First-principles data

When PH4Cl (P4/nmm) is calculated with r2SCAN+rVV10, the electron eff. mass (ab plane) is 0.47 mₑ and the electron effective mass along the c axis is 0.59 mₑ.
When RbNaInF5 (C2/c) is calculated with r2SCAN meta-GGA, the effective electron mass at 9° to the c direction is 0.58 mₑ and the electron mass transverse to that direction is 0.64 mₑ.
We ran r2SCAN+U on SrZnNiF6 (P-31c) and found that its electron eff. mass (ab plane) is 2.2 mₑ and its electron effective mass along the c axis is 2.4 mₑ.
When gamma-MnS (P6_3mc) is calculated with r2SCAN meta-GGA, the electron eff. mass (ab plane) is 1.5 mₑ and the electron effective mass along the c axis is 5.4 mₑ.
When C10H17BN4O5 (P2_1) is calculated with r2SCAN+rVV10, the m_e* along b is 6.5 mₑ.
When C13H8N4S4 (C2/c) is calculated with r2SCAN+rVV10, the m_e* at 9° from [10−1] is 1.4 mₑ, the m_e* at 6° from [101] is 3.4 mₑ and the m_e* along b is 4.6 mₑ.
We ran r2SCAN+rVV10 on Rb3Pr2AcTe6 (C2/m) and found that its m_e* along b is 0.44 mₑ, its conduction-band effective mass at 4° from the a axis is 0.46 mₑ and its electron effective mass at 4° from the normal to the ab plane is 0.71 mₑ.
We ran r2SCAN meta-GGA on Bi2PdO4 (P4/ncc) and found that its electron eff. mass (ab plane) is 0.69 mₑ and its electron effective mass along the c axis is 0.67 mₑ.
When C6H12MnO14P2 (P-1) is calculated with r2SCAN+U+rVV10, the m_e* at 21° from [1−10] is 1.5 mₑ and the m_e* at 19° from [110] is 6.7 mₑ.
When Rb2CdSbH (P2_1/m) is calculated with r2SCAN+rVV10, the m_e* along b is 0.11 mₑ, the electron effective mass at 2° from the normal to the bc plane is 0.82 mₑ and the effective electron mass at 2° to the c direction is 1.4 mₑ.
We ran r2SCAN meta-GGA on K4TlF5 (Immm) and found that its m_e* along a is 0.33 mₑ and its m_e* along b is 6.8 mₑ.
When maleevite (BaSi2B2O8) is calculated with r2SCAN meta-GGA, the m_e* along a is 0.49 mₑ, the electron effective mass along the c axis is 0.56 mₑ and the m_e* along b is 0.58 mₑ.